DFT results

[r²SCAN+D4+SOC] LaAuZn2In (I-4m2, tetragonal), (100)-oriented surface, 4.4 Å thick film (remark: doubtful: it includes the strain energy of another functional's geometry): surface energy = 1.08 J m⁻²
[HSE06] CdAl4Sb4S (R3m, rhombohedral), (11-20)-oriented surface, 6.5 Å thick film: surface energy = 0.59 J m⁻²
[r²SCAN+rVV10] Ni3Ag3Sn2 (R-3m), (11-20) surface, 8.7 Å film (remark: doubtful: it includes the strain energy of another functional's geometry): surface energy = 1.32 J m⁻²
[r2SCAN] SrPd2Si2 (I4/mmm, tetragonal), (100)-oriented surface, 6.4 Å thick film: surface energy = 1.06 J m⁻²